InGaZnO4 (space group P2/m), vanadium atom occupying a Ga lattice site, with its cations ordered, in its lowest form at each charge | hybrid DFT (HSE06) (remark: not checked against measurements) | change in defect formation energy at -1.5% volumetric strain under hydrostatic deformation, charge state +2, Fermi level at the VBM 96 meV | change in defect formation energy at +1.5% volumetric strain under hydrostatic deformation, charge state +2, Fermi level at the VBM -98 meV | change in defect formation energy at -2% biaxial strain in the (001) plane for charge state +2, with the Fermi level at the VBM -224 meV | change in defect formation energy at +2% biaxial strain in the (001) plane for charge state +2, with the Fermi level at the VBM 205 meV | formation energy relative to the unstrained crystal at -1% strain under [100] uniaxial stress, charge +2, Fermi energy at the valence band edge -16 meV | formation energy relative to the unstrained crystal at +1% strain under [100] uniaxial stress, charge +2, Fermi energy at the valence band edge 12 meV
m-HfO2, Se atom occupying an O lattice site, in its lowest form at each charge | hybrid DFT (HSE06) (remark: not checked against measurements) | change in defect formation energy at -1.5% volumetric strain under hydrostatic deformation, charge state 0 122 meV | change in defect formation energy at +1.5% volumetric strain under hydrostatic deformation, charge state 0 -144 meV | E_form(ε_biax = -2%) − E_form(ε_biax = 0), (001) plane, q = 0 745 meV | E_form(ε_biax = +2%) − E_form(ε_biax = 0), (001) plane, q = 0 -683 meV | ΔE^f (q = 0, σ ∥ [100], ε = -1%) 26 meV | ΔE^f (q = 0, σ ∥ [100], ε = +1%) -37 meV
α-Al2O3 (space group R-3c), C atom occupying an Al lattice site, in its lowest form at each charge | hybrid DFT (HSE06) (remark: the supercell may bias an open shell's anisotropy; not checked against measurements) | change in defect formation energy at -1.5% volumetric strain under hydrostatic deformation, charge state 0 -8 meV | change in defect formation energy at +1.5% volumetric strain under hydrostatic deformation, charge state 0 -1 meV | E_form(ε_biax = -2%) − E_form(ε_biax = 0), (001) plane, q = 0 -340 meV | ΔE^f (q = 0, σ ∥ [100], ε = -1%) -57 meV | ΔE^f (q = 0, σ ∥ [100], ε = +1%) 49 meV
Si, substitutional Ge, in its lowest form at each charge | hybrid DFT (HSE06) | change in defect formation energy at -1.5% volumetric strain under hydrostatic deformation, charge state 0 22 meV | change in defect formation energy at +1.5% volumetric strain under hydrostatic deformation, charge state 0 -22 meV | E_form(ε_biax = -2%) − E_form(ε_biax = 0), (001) plane, q = 0 37 meV | E_form(ε_biax = +2%) − E_form(ε_biax = 0), (001) plane, q = 0 -36 meV | ΔE^f (q = 0, σ ∥ [110], ε = -1%) 9 meV | ΔE^f (q = 0, σ ∥ [110], ε = +1%) -8 meV
bixbyite In2O3 (space group Ia-3), O vacancy, in its lowest form at each charge | hybrid DFT (HSE06) (remark: the supercell may bias an open shell's anisotropy; not checked against measurements) | change in defect formation energy at -1.5% volumetric strain under hydrostatic deformation, charge state +1, Fermi level at the VBM 46 meV | change in defect formation energy at +1.5% volumetric strain under hydrostatic deformation, charge state +1, Fermi level at the VBM -65 meV | ΔE_f at -2% biaxial strain in the (001) plane, lowest-energy defect orientation, q = +1, E_F = E_VBM 62 meV | change in defect formation energy at -1% strain under uniaxial stress along [110] for charge state +1, most favorable orientation, Fermi level at the VBM -5 meV | change in defect formation energy at +1% strain under uniaxial stress along [110] for charge state +1, most favorable orientation, Fermi level at the VBM -33 meV
GaAs, As self-interstitial, in its lowest form at each charge | hybrid DFT (HSE06) | change in defect formation energy at -1.5% volumetric strain under hydrostatic deformation, charge state +1, Fermi level at the VBM 206 meV | change in defect formation energy at +1.5% volumetric strain under hydrostatic deformation, charge state +1, Fermi level at the VBM -200 meV | ΔE_f at -2% biaxial strain in the (001) plane, lowest-energy defect orientation, q = +1, E_F = E_VBM 111 meV | ΔE_f at +2% biaxial strain in the (001) plane, lowest-energy defect orientation, q = +1, E_F = E_VBM -311 meV | change in defect formation energy at -1% strain under uniaxial stress along [110] for charge state +1, most favorable orientation, Fermi level at the VBM 60 meV | change in defect formation energy at +1% strain under uniaxial stress along [110] for charge state +1, most favorable orientation, Fermi level at the VBM -89 meV
wurtzite AlN (space group P63mc), Zr on Al's site next to interstitial H, in its lowest form at each charge | hybrid DFT (HSE06) (remark: the pair may not be bound; not checked against measurements) | change in defect formation energy at -1.5% volumetric strain under hydrostatic deformation, charge state +2, Fermi level at the VBM 211 meV | change in defect formation energy at +1.5% volumetric strain under hydrostatic deformation, charge state +2, Fermi level at the VBM -205 meV | change in defect formation energy at -2% biaxial strain in the (001) plane for charge state +2, with the Fermi level at the VBM 166 meV | change in defect formation energy at +2% biaxial strain in the (001) plane for charge state +2, with the Fermi level at the VBM -166 meV | change in defect formation energy at -1% strain under uniaxial stress along [100] for charge state +2, most favorable orientation, Fermi level at the VBM 17 meV | change in defect formation energy at +1% strain under uniaxial stress along [100] for charge state +2, most favorable orientation, Fermi level at the VBM -30 meV
beta-Ga2O3 (space group C2/m), N on O's site next to a vacancy of O, in its lowest form at each charge | hybrid DFT (HSE06) (remark: the supercell may bias an open shell's anisotropy; not checked against measurements) | change in defect formation energy at -1.5% volumetric strain under hydrostatic deformation, charge state +2, Fermi level at the VBM 114 meV | change in defect formation energy at +1.5% volumetric strain under hydrostatic deformation, charge state +2, Fermi level at the VBM -122 meV | change in defect formation energy at -2% biaxial strain in the (001) plane for charge state +2, with the Fermi level at the VBM 144 meV | change in defect formation energy at +2% biaxial strain in the (001) plane for charge state +2, with the Fermi level at the VBM -56 meV | formation energy relative to the unstrained crystal at -1% strain under [100] uniaxial stress, charge +2, Fermi energy at the valence band edge 6 meV | formation energy relative to the unstrained crystal at +1% strain under [100] uniaxial stress, charge +2, Fermi energy at the valence band edge -8 meV
TiN, C atom occupying a N lattice site | DFT (PBEsol) (remark: not checked against measurements) | formation energy change ΔE_form for a -1.5% hydrostatic change in cell volume 33 meV | formation energy change ΔE_form for a +1.5% hydrostatic change in cell volume -32 meV | change in defect formation energy at -2% biaxial strain in the (001) plane 75 meV | change in defect formation energy at +2% biaxial strain in the (001) plane -64 meV | ΔE^f (σ ∥ [100], ε = -1%) 16 meV | ΔE^f (σ ∥ [100], ε = +1%) -14 meV
sinoite (Si2N2O), O vacancy, in its lowest form at each charge | hybrid DFT (HSE06) (remark: not checked against measurements) | change in defect formation energy at -1.5% volumetric strain under hydrostatic deformation, charge state +2, Fermi level at the VBM 33 meV | change in defect formation energy at +1.5% volumetric strain under hydrostatic deformation, charge state +2, Fermi level at the VBM -63 meV | change in defect formation energy at -2% biaxial strain in the (001) plane for charge state +2, with the Fermi level at the VBM -89 meV | change in defect formation energy at +2% biaxial strain in the (001) plane for charge state +2, with the Fermi level at the VBM -226 meV | formation energy relative to the unstrained crystal at -1% strain under [100] uniaxial stress, charge +2, Fermi energy at the valence band edge -69 meV | formation energy relative to the unstrained crystal at +1% strain under [100] uniaxial stress, charge +2, Fermi energy at the valence band edge 48 meV
4H-SiC (space group P63mc), Ir interstitial, in its lowest form at each charge | hybrid DFT (HSE06) (remark: not checked against measurements) | change in defect formation energy at -1.5% volumetric strain under hydrostatic deformation, charge state -1, Fermi level at the VBM 441 meV | change in defect formation energy at +1.5% volumetric strain under hydrostatic deformation, charge state -1, Fermi level at the VBM -425 meV | change in defect formation energy at -2% biaxial strain in the (001) plane for charge state -1, with the Fermi level at the VBM 656 meV | change in defect formation energy at +2% biaxial strain in the (001) plane for charge state -1, with the Fermi level at the VBM -1035 meV | change in defect formation energy at -1% strain under uniaxial stress along [100] for charge state -1, most favorable orientation, Fermi level at the VBM 59 meV | change in defect formation energy at +1% strain under uniaxial stress along [100] for charge state -1, most favorable orientation, Fermi level at the VBM -232 meV
GaN, O atom occupying a N lattice site neighboring a Ge atom occupying a Ga lattice site, in its lowest form at each charge | hybrid DFT (HSE06) (remark: not checked against measurements) | change in defect formation energy at -1.5% volumetric strain under hydrostatic deformation, charge state 0 82 meV | change in defect formation energy at +1.5% volumetric strain under hydrostatic deformation, charge state 0 -84 meV | E_form(ε_biax = -2%) − E_form(ε_biax = 0), (001) plane, q = 0 203 meV | E_form(ε_biax = +2%) − E_form(ε_biax = 0), (001) plane, q = 0 -278 meV | strain-induced shift in formation energy for the lowest-energy defect orientation, uniaxial stress along [100], -1% strain, q = 0 -20 meV | strain-induced shift in formation energy for the lowest-energy defect orientation, uniaxial stress along [100], +1% strain, q = 0 -77 meV
alpha-quartz SiO2 (space group P3221), O self-interstitial neighboring a C atom occupying a Si lattice site, in its lowest form at each charge | hybrid DFT (HSE06) (remark: the supercell may bias an open shell's anisotropy; not checked against measurements) | change in defect formation energy at -1.5% volumetric strain under hydrostatic deformation, charge state +1, Fermi level at the VBM -25 meV | change in defect formation energy at +1.5% volumetric strain under hydrostatic deformation, charge state +1, Fermi level at the VBM 34 meV | change in defect formation energy at -2% biaxial strain in the (001) plane for charge state +1, with the Fermi level at the VBM -51 meV | change in defect formation energy at -1% strain under uniaxial stress along [100] for charge state +1, most favorable orientation, Fermi level at the VBM -66 meV | change in defect formation energy at +1% strain under uniaxial stress along [100] for charge state +1, most favorable orientation, Fermi level at the VBM -4 meV
Cu (space group Fm-3m), W on Cu's site | DFT (PBEsol) (remark: this method missed its lab check) | formation energy change ΔE_form for a -1.5% hydrostatic change in cell volume 94 meV | formation energy change ΔE_form for a +1.5% hydrostatic change in cell volume -86 meV | change in defect formation energy at -2% biaxial strain in the (111) plane 152 meV | change in defect formation energy at +2% biaxial strain in the (111) plane -151 meV | ΔE^f (σ ∥ [100], ε = -1%) 6 meV | ΔE^f (σ ∥ [100], ε = +1%) -14 meV
bromellite (BeO), H interstitial neighboring the O vacancy, in its lowest form at each charge | hybrid DFT (HSE06) (remark: not checked against measurements) | change in defect formation energy at -1.5% volumetric strain under hydrostatic deformation, charge state -3, Fermi level at the VBM 334 meV | change in defect formation energy at +1.5% volumetric strain under hydrostatic deformation, charge state -3, Fermi level at the VBM -336 meV | change in defect formation energy at -2% biaxial strain in the (001) plane for charge state -3, with the Fermi level at the VBM 292 meV | change in defect formation energy at +2% biaxial strain in the (001) plane for charge state -3, with the Fermi level at the VBM -723 meV | change in defect formation energy at -1% strain under uniaxial stress along [100] for charge state -3, most favorable orientation, Fermi level at the VBM 13 meV | change in defect formation energy at +1% strain under uniaxial stress along [100] for charge state -3, most favorable orientation, Fermi level at the VBM -183 meV
ZnO, O vacancy, in its lowest form at each charge | hybrid DFT (HSE06) (remark: not checked against measurements) | change in defect formation energy at -1.5% volumetric strain under hydrostatic deformation, charge state +2, Fermi level at the VBM 194 meV | change in defect formation energy at +1.5% volumetric strain under hydrostatic deformation, charge state +2, Fermi level at the VBM -197 meV | change in defect formation energy at -2% biaxial strain in the (001) plane for charge state +2, with the Fermi level at the VBM 324 meV | change in defect formation energy at +2% biaxial strain in the (001) plane for charge state +2, with the Fermi level at the VBM -398 meV | formation energy relative to the unstrained crystal at -1% strain under [100] uniaxial stress, charge +2, Fermi energy at the valence band edge 81 meV | formation energy relative to the unstrained crystal at +1% strain under [100] uniaxial stress, charge +2, Fermi energy at the valence band edge -21 meV
hexagonal La2O3 (space group P-3m1), F on O's site next to a vacancy of La, in its lowest form at each charge | hybrid DFT (HSE06) (remark: the supercell may bias an open shell's anisotropy; not checked against measurements) | change in defect formation energy at -1.5% volumetric strain under hydrostatic deformation, charge state -3, Fermi level at the VBM 98 meV | change in defect formation energy at +1.5% volumetric strain under hydrostatic deformation, charge state -3, Fermi level at the VBM -128 meV | change in defect formation energy at -2% biaxial strain in the (001) plane for charge state -3, with the Fermi level at the VBM 48 meV | change in defect formation energy at -1% strain under uniaxial stress along [100] for charge state -3, most favorable orientation, Fermi level at the VBM -90 meV | change in defect formation energy at +1% strain under uniaxial stress along [100] for charge state -3, most favorable orientation, Fermi level at the VBM -82 meV
beta-Si3N4, Ge atom occupying a N lattice site, in its lowest form at each charge | hybrid DFT (HSE06) (remark: not checked against measurements) | change in defect formation energy at -1.5% volumetric strain under hydrostatic deformation, charge state +1, Fermi level at the VBM 397 meV | change in defect formation energy at +1.5% volumetric strain under hydrostatic deformation, charge state +1, Fermi level at the VBM -393 meV | change in defect formation energy at -2% biaxial strain in the (001) plane for charge state +1, with the Fermi level at the VBM 1369 meV | change in defect formation energy at +2% biaxial strain in the (001) plane for charge state +1, with the Fermi level at the VBM -1429 meV | change in defect formation energy at -1% strain under uniaxial stress along [100] for charge state +1, most favorable orientation, Fermi level at the VBM 200 meV | change in defect formation energy at +1% strain under uniaxial stress along [100] for charge state +1, most favorable orientation, Fermi level at the VBM -205 meV
zinc-blende SiGe (space group F-43m), Ir on Si's site, an ordered alloy, in its lowest form at each charge | hybrid DFT (HSE06) (remark: the same atoms are lower as another defect; the spin is unsure; not checked against measurements) | change in defect formation energy at -1.5% volumetric strain under hydrostatic deformation, charge state -1, Fermi level at the VBM -10 meV | change in defect formation energy at +1.5% volumetric strain under hydrostatic deformation, charge state -1, Fermi level at the VBM 8 meV | ΔE_f at -2% biaxial strain in the (001) plane, lowest-energy defect orientation, q = -1, E_F = E_VBM -338 meV | ΔE_f at +2% biaxial strain in the (001) plane, lowest-energy defect orientation, q = -1, E_F = E_VBM -322 meV | change in defect formation energy at -1% strain under uniaxial stress along [110] for charge state -1, most favorable orientation, Fermi level at the VBM -123 meV | change in defect formation energy at +1% strain under uniaxial stress along [110] for charge state -1, most favorable orientation, Fermi level at the VBM -158 meV
monoclinic ZrO2 (space group P21/c), Nb on Zr's site, in its lowest form at each charge | hybrid DFT (HSE06) (remark: the supercell may bias an open shell's anisotropy; not checked against measurements) | change in defect formation energy at -1.5% volumetric strain under hydrostatic deformation, charge state -1, Fermi level at the VBM 29 meV | change in defect formation energy at +1.5% volumetric strain under hydrostatic deformation, charge state -1, Fermi level at the VBM -7 meV | change in defect formation energy at -2% biaxial strain in the (001) plane for charge state -1, with the Fermi level at the VBM 125 meV | change in defect formation energy at +2% biaxial strain in the (001) plane for charge state -1, with the Fermi level at the VBM -95 meV | formation energy relative to the unstrained crystal at -1% strain under [100] uniaxial stress, charge -1, Fermi energy at the valence band edge 48 meV | formation energy relative to the unstrained crystal at +1% strain under [100] uniaxial stress, charge -1, Fermi energy at the valence band edge -46 meV